{"formula": "diamond-cubic germanium", "case": "substitutional Ca dopant, q = -2, Ca relaxed off-site to a vacancy–interstitial-like geometry, no electron–phonon scattering, defect density 1e20 cm⁻³", "xc": "PBEsol (partly with r2SCAN force constants) + T-matrix and Boltzmann transport", "remark": "the same calculation in r2SCAN missed its lab check on dopants that give free carriers; from a small supercell, whose images affect the defect strongly; the host's gap nearly or wholly closes in this functional; rough, as an atom is too loosely held to be harmonic; sensitive to a small gap between the defect's levels", "mean phonon-defect scattering rate from the force-constant change alone (0.5 THz) [ns⁻¹]": 0.43, "mean phonon-defect scattering rate from the force-constant change alone (1 THz) [ns⁻¹]": 93, "mean phonon-defect scattering rate from the force-constant change alone (1.5 THz) [ns⁻¹]": 110, "mean phonon-defect scattering rate from the force-constant change alone (2 THz) [ns⁻¹]": 120, "mean phonon-defect scattering rate from the force-constant change alone (3 THz) [ns⁻¹]": 100, "mean phonon-defect scattering rate from the force-constant change alone (4 THz) [ns⁻¹]": 150}
{"formula": "w-aluminium nitride", "case": "B at the N position, q = +4, B relaxed off-site to a vacancy–interstitial-like geometry, no electron–phonon scattering, defect density 1e20 cm⁻³", "xc": "r2SCAN + T-matrix and Boltzmann transport", "remark": "this method missed its lab check on dopants that give free carriers; the defect's scattering is probably a little low", "mean phonon-defect scattering rate from the force-constant change alone (2 THz) [ns⁻¹]": 1.7, "mean phonon-defect scattering rate from the force-constant change alone (3 THz) [ns⁻¹]": 11, "mean phonon-defect scattering rate from the force-constant change alone (4 THz) [ns⁻¹]": 91, "mean phonon-defect scattering rate from the force-constant change alone (6 THz) [ns⁻¹]": 270, "mean phonon-defect scattering rate from the force-constant change alone (8 THz) [ns⁻¹]": 260, "mean phonon-defect scattering rate from the force-constant change alone (12 THz) [ns⁻¹]": 250}
{"formula": "4H-carborundum", "sg": "#186", "case": "interstitial Na, 4H phase, 1 × 10^20 cm^-3 of defects with charge +1, ignoring phonon scattering by free carriers", "xc": "HSE06 (partly with r2SCAN force constants) + T-matrix and Boltzmann transport", "remark": "the same calculation in r2SCAN missed its lab check on dopants that give free carriers; the defect's scattering is probably a little low; from a small supercell, whose images affect the defect strongly", "mean phonon-defect scattering rate from the force-constant change alone (2 THz) [ns⁻¹]": 0.049, "mean phonon-defect scattering rate from the force-constant change alone (3 THz) [ns⁻¹]": 0.26, "mean phonon-defect scattering rate from the force-constant change alone (4 THz) [ns⁻¹]": 0.86, "mean phonon-defect scattering rate from the force-constant change alone (6 THz) [ns⁻¹]": 5.2, "mean phonon-defect scattering rate from the force-constant change alone (8 THz) [ns⁻¹]": 35, "mean phonon-defect scattering rate from the force-constant change alone (12 THz) [ns⁻¹]": 120}
{"formula": "bixbyite diindium trioxide", "case": "interstitial Cu, net charge +1 per defect, number density 1 x 10^20/cm^3, scattering by free charge carriers excluded", "xc": "PBEsol (partly with r2SCAN force constants) + T-matrix and Boltzmann transport", "remark": "the same calculation in r2SCAN missed its lab check on dopants that give free carriers; the defect's scattering is probably a little low; rough, as an atom is too loosely held to be harmonic", "mean phonon-defect scattering rate from the force-constant change alone (0.5 THz) [ns⁻¹]": 1.4, "mean phonon-defect scattering rate from the force-constant change alone (1 THz) [ns⁻¹]": 53, "mean phonon-defect scattering rate from the force-constant change alone (1.5 THz) [ns⁻¹]": 290, "mean phonon-defect scattering rate from the force-constant change alone (2 THz) [ns⁻¹]": 170, "mean phonon-defect scattering rate from the force-constant change alone (3 THz) [ns⁻¹]": 97, "mean phonon-defect scattering rate from the force-constant change alone (4 THz) [ns⁻¹]": 72}
{"formula": "wurtzite GaN", "sg": "P63mc", "case": "Mo on Ga's site, charge +1, 2 unpaired electrons, no free-carrier scattering, 1e20 defects/cm³", "xc": "r2SCAN + T-matrix and Boltzmann transport", "remark": "this method missed its lab check on dopants that give free carriers; the defect's scattering is probably a little low; leaves out scattering by the defect's spin or reorientation", "mean phonon-defect scattering rate from the force-constant change alone (1 THz) [ns⁻¹]": 0.055, "mean phonon-defect scattering rate from the force-constant change alone (1.5 THz) [ns⁻¹]": 0.30, "mean phonon-defect scattering rate from the force-constant change alone (2 THz) [ns⁻¹]": 1.1, "mean phonon-defect scattering rate from the force-constant change alone (3 THz) [ns⁻¹]": 13, "mean phonon-defect scattering rate from the force-constant change alone (4 THz) [ns⁻¹]": 47, "mean phonon-defect scattering rate from the force-constant change alone (6 THz) [ns⁻¹]": 23}
{"formula": "BN", "sg": "F-43m", "case": "Zn on B's site, charge -1, no free-carrier scattering, 1e20 defects/cm³", "xc": "r2SCAN + T-matrix and Boltzmann transport", "remark": "this method missed its lab check on dopants that give free carriers; the defect's scattering is probably a little low", "mean phonon-defect scattering rate from the force-constant change alone (3 THz) [ns⁻¹]": 0.062, "mean phonon-defect scattering rate from the force-constant change alone (4 THz) [ns⁻¹]": 0.20, "mean phonon-defect scattering rate from the force-constant change alone (6 THz) [ns⁻¹]": 1.2, "mean phonon-defect scattering rate from the force-constant change alone (8 THz) [ns⁻¹]": 5.5, "mean phonon-defect scattering rate from the force-constant change alone (12 THz) [ns⁻¹]": 94, "mean phonon-defect scattering rate from the force-constant change alone (16 THz) [ns⁻¹]": 120}
{"formula": "c-boron monophosphide", "case": "C at the B position, net charge +1 per defect, number density 1 x 10^20/cm^3, scattering by free charge carriers excluded", "xc": "PBEsol (partly with r2SCAN force constants) + T-matrix and Boltzmann transport", "remark": "the same calculation in r2SCAN missed its lab check on dopants that give free carriers", "mean phonon-defect scattering rate from the force-constant change alone (1.5 THz) [ns⁻¹]": 0.0012, "mean phonon-defect scattering rate from the force-constant change alone (2 THz) [ns⁻¹]": 0.0041, "mean phonon-defect scattering rate from the force-constant change alone (3 THz) [ns⁻¹]": 0.024, "mean phonon-defect scattering rate from the force-constant change alone (4 THz) [ns⁻¹]": 0.094, "mean phonon-defect scattering rate from the force-constant change alone (6 THz) [ns⁻¹]": 1.0, "mean phonon-defect scattering rate from the force-constant change alone (8 THz) [ns⁻¹]": 5.2}
{"formula": "monoclinic hafnium(IV) oxide", "sg": "#14", "case": "H at the O position, 3-fold O site, q = -1, relaxed with H off-center, no phonon–carrier scattering, defect density 1e20 cm⁻³", "xc": "HSE06 (partly with r2SCAN force constants) + T-matrix and Boltzmann transport", "remark": "the same calculation in r2SCAN missed its lab check on dopants that give free carriers; the defect's scattering is probably a little low; the change in the bonds probably reaches beyond the atoms calculated; the host's anharmonic force constants fit less well than usual; rough, as an atom is too loosely held to be harmonic", "mean phonon-defect scattering rate from the force-constant change alone (1.5 THz) [ns⁻¹]": 17, "mean phonon-defect scattering rate from the force-constant change alone (2 THz) [ns⁻¹]": 100, "mean phonon-defect scattering rate from the force-constant change alone (3 THz) [ns⁻¹]": 79, "mean phonon-defect scattering rate from the force-constant change alone (4 THz) [ns⁻¹]": 73, "mean phonon-defect scattering rate from the force-constant change alone (6 THz) [ns⁻¹]": 84, "mean phonon-defect scattering rate from the force-constant change alone (8 THz) [ns⁻¹]": 100}